{"formula": "an isolated pair of neutral Sc and Zr atoms", "case": "lowest electronic state found, classical scattering by the repulsive part of the potential, by centre-of-mass energy", "xc": "scalar-relativistic CCSD(T)", "remark": "not checked against measurements", "momentum-transfer cross section at 100 eV [Å²]": 4.06, "momentum-transfer cross section at 300 eV [Å²]": 2.48, "momentum-transfer cross section at 1000 eV [Å²]": 1.30}
{"formula": "gas-phase oxidative addition of Si2H6 to Co(CH2CHCH2)(CO)2 to form Co(CH2CHCH2)(SiH3)2(CO)2", "xc": "PBE0-D3(BJ)//ωB97X-D3(BJ)", "remark": "the same calculation in ωB97M-V missed its lab check on transition metals' reaction enthalpies; the bond is only partly broken in the product", "ΔH of reaction at 298 K [kJ/mol]": -61.0}
{"formula": "Sr + Ag system (two neutral atoms in free space)", "case": "spin-polarized (unrestricted), lowest state found", "xc": "scalar-relativistic r²SCAN", "excess of α over β electrons at an interatomic distance of 0.3 Å": 3, "excess of α over β electrons at an interatomic distance of 0.35 Å": 1, "excess of α over β electrons at an interatomic distance of 0.45 Å": 3, "excess of α over β electrons at an interatomic distance of 0.5 Å": 1, "excess of α over β electrons at an interatomic distance of 0.6 Å": 3, "excess of α over β electrons at an interatomic distance of 0.7 Å": 3}
{"formula": "a-InGaZnO (In:Ga:Zn = 3:1:1)", "case": "O atom (bonded to 4 In; 2.93 Å from the defect) at interstitial H (charge -1; as a hydroxyl; nearest metals In at 2.7 Å, In at 2.8 Å, In at 2.9 Å, In at 3.0 Å and Zn at 3.1 Å)", "xc": "LAK on r²SCAN geometries", "remark": "such values missed their lab check; a learned potential made the glass; metals trap two of the electrons, and in HSE06 such forms are almost never as stable as charge +1; includes a lasting rearrangement of the glass", "¹⁷O NMR quadrupolar coupling parameter C_Q [MHz]": 2.41}